At the ωB97X-D3(BJ) level, the gas-phase formation of MoO2ClI and SiH2ClI from MoO2Cl2 and SiH2I2 via ligand exchange shows a reaction entropy at 298 K and 1 bar of 11.8 J/(mol K) and a zero-point contribution to the reaction enthalpy of 0.5 kJ/mol.
At the ωB97X-D3(BJ) level, the gas-phase ligand exchange WH2Cp2 + AlH3 → WH3Cp + AlH2Cp (remark: a ground state's spin is unsure) shows a reaction entropy at 298 K and 1 bar of 89.1 J/(mol K) and a zero-point contribution to the reaction enthalpy of -8.5 kJ/mol.
According to ωB97X-D3(BJ), the gas-phase formation of AlClF2 and SiH2ClF from AlF3 and SiH2Cl2 via ligand exchange has a reaction entropy at 298 K and 1 bar of 15.0 J/(mol K) and a zero-point contribution to the reaction enthalpy of 0.6 kJ/mol.
According to ωB97X-D3(BJ), the gas-phase reaction HfI4 + SiH3OSiOSiH3 → Hf(SiI(OSiH3)2)I3 (second reactant: a molecular model of a twofold Si, which is a silylene; surface modeled: silica) (remark: the new group bends back onto the metal, which a surface may not allow; the bond is only partly broken in the product) has a reaction entropy at 298 K and 1 bar of -183.8 J/(mol K) and a zero-point contribution to the reaction enthalpy of 6.5 kJ/mol.
According to ωB97X-D3(BJ), the gas-phase protolysis Mo(N(CH3)2)4 + HCl → Mo(N(CH3)2)3Cl + HN(CH3)2 has a reaction entropy at 298 K and 1 bar of 43.4 J/(mol K) and a zero-point contribution to the reaction enthalpy of 15.2 kJ/mol.
At the ωB97X-D3(BJ) level, the gas-phase formation of Ti(C2H5)Br3 and Al(C2H5)2Br from TiBr4 and Al(C2H5)3 via ligand exchange shows a reaction entropy at 298 K and 1 bar of 24.1 J/(mol K) and a zero-point contribution to the reaction enthalpy of 0.2 kJ/mol.
At the ωB97X-D3(BJ) level, In(CH3)3 + SiHCl3 → In(SiCl3)(CH3)2 + CH4 (silylation, gas phase) shows a reaction entropy at 298 K and 1 bar of -30.2 J/(mol K) and a zero-point contribution to the reaction enthalpy of 4.7 kJ/mol.
At the ωB97X-D3(BJ) level, the gas-phase formation of Ti(CH3)Cl3 and Al(CH3)2Cl from TiCl4 and Al(CH3)3 via ligand exchange shows a reaction entropy at 298 K and 1 bar of 18.3 J/(mol K) and a zero-point contribution to the reaction enthalpy of 0.1 kJ/mol.
At the ωB97X-D3(BJ) level, the abstraction reaction BBr3 + SiCl3 → BBr2 + SiBrCl3 in the gas phase shows a reaction entropy at 298 K and 1 bar of 3.9 J/(mol K) and a zero-point contribution to the reaction enthalpy of -1.6 kJ/mol.
At the ωB97X-D3(BJ) level, the gas-phase abstraction pathway from Si2H6 + H to SiH3SiH2 + H2 shows a reaction entropy at 298 K and 1 bar of 33.6 J/(mol K) and a zero-point contribution to the reaction enthalpy of 1.6 kJ/mol.
At the ωB97X-D3(BJ) level, the gas-phase oxidative addition Ir(C2H4)Cp + HI → IrH(C2H4)CpI shows a reaction entropy at 298 K and 1 bar of -153.0 J/(mol K) and a zero-point contribution to the reaction enthalpy of 18.4 kJ/mol.
According to ωB97X-D3(BJ), the gas-phase ligand exchange Cu(iPr-amd) + Al(CH3)3 → Cu(CH3) + Al(iPr-amd)(CH3)2 (iPr-amd: N,N'-diisopropylacetamidinate) has a reaction entropy at 298 K and 1 bar of -27.9 J/(mol K) and a zero-point contribution to the reaction enthalpy of 4.7 kJ/mol.
At the ωB97X-D3(BJ) level, the formation of MoO(SiH2ClO)Br2Cl from MoO2Br2 and SiH2Cl2 via gas-phase addition shows a reaction entropy at 298 K and 1 bar of -168.2 J/(mol K) and a zero-point contribution to the reaction enthalpy of 3.9 kJ/mol.
According to ωB97X-D3(BJ), the gas-phase reaction Al(CH3CH(CH3)O)(CH3)2 + Si(OH)(OSiH3)3 → Al(CH3)2(OH) + Si(OSiH3)3(OCH(CH3)2) (second reactant: a molecular model of a lone silanol; surface modeled: silica) has a reaction entropy at 298 K and 1 bar of -25.0 J/(mol K) and a zero-point contribution to the reaction enthalpy of 0.9 kJ/mol.
According to ωB97X-D3(BJ), the gas-phase oxidative addition of CH3CH2I to Pt(CH3)2 to form Pt(C2H5)(CH3)2I has a reaction entropy at 298 K and 1 bar of -162.6 J/(mol K) and a zero-point contribution to the reaction enthalpy of 6.8 kJ/mol.
According to ωB97X-D3(BJ), the gas-phase reaction Si(OCH3)3(CH2CH2CH3) + Si(NH2)4 → Si(NH2)3(NHSi(OCH3)2(CH2CH2CH3)) + CH3OH (second reactant: a molecular model of an amino group; surface modeled: silicon nitride) has a reaction entropy at 298 K and 1 bar of -11.5 J/(mol K) and a zero-point contribution to the reaction enthalpy of -1.1 kJ/mol.
At the ωB97X-D3(BJ) level, the gas-phase reaction MoCl5 + Si(OH)(CH3)(OSiH3)2 → Mo(OSi(CH3)(OSiH3)2)Cl4 + HCl (second reactant: a molecular model of a silanol beside a methyl; surface modeled: a low-k organosilicate) shows a reaction entropy at 298 K and 1 bar of -64.2 J/(mol K) and a zero-point contribution to the reaction enthalpy of -6.9 kJ/mol.
At the ωB97X-D3(BJ) level, BCl3 + SiCl2 → BCl2SiCl3 (insertion, gas phase) shows a reaction entropy at 298 K and 1 bar of -157.7 J/(mol K) and a zero-point contribution to the reaction enthalpy of 6.0 kJ/mol.
At the ωB97X-D3(BJ) level, the gas-phase abstraction pathway from Si2H6 + Br to SiH3SiH2 + HBr shows a reaction entropy at 298 K and 1 bar of 41.2 J/(mol K) and a zero-point contribution to the reaction enthalpy of -8.7 kJ/mol.
At the ωB97X-D3(BJ) level, the gas-phase reaction CH3C(O)OH + Si(OCH3)(OSiH3)3 → Si(OH)(OSiH3)3 + CH3OC(CH3)O (second reactant: a molecular model of a methoxy group; surface modeled: silica) shows a reaction entropy at 298 K and 1 bar of 0.5 J/(mol K) and a zero-point contribution to the reaction enthalpy of -1.3 kJ/mol.
According to ωB97X-D3(BJ), the gas-phase abstraction pathway from SiH2Cl2 + H to SiHCl2 + H2 has a reaction entropy at 298 K and 1 bar of 25.7 J/(mol K) and a zero-point contribution to the reaction enthalpy of 1.4 kJ/mol.
At the ωB97X-D3(BJ) level, the formation of Mo(NH2)(OH)Cl3 from MoOCl3 and NH3 via gas-phase addition shows a reaction entropy at 298 K and 1 bar of -161.8 J/(mol K) and a zero-point contribution to the reaction enthalpy of 7.5 kJ/mol.
According to ωB97X-D3(BJ), the gas-phase reaction HfCl4 + cyclo[NHSiH2NHSiH2] → Hf(cyclo[NSiH2NHSiH2])Cl3 + HCl (second reactant: a molecular model of a silazane ring of two Si; surface modeled: silicon nitride) (remark: a structure keeps a stray imaginary mode) has a reaction entropy at 298 K and 1 bar of -2.3 J/(mol K) and a zero-point contribution to the reaction enthalpy of -10.4 kJ/mol.
At the ωB97X-D3(BJ) level, the gas-phase oxidative addition CoCp(CO) + SiH2Cl2 → Co(SiH2Cl)CpCl(CO) shows a reaction entropy at 298 K and 1 bar of -193.2 J/(mol K) and a zero-point contribution to the reaction enthalpy of 9.8 kJ/mol.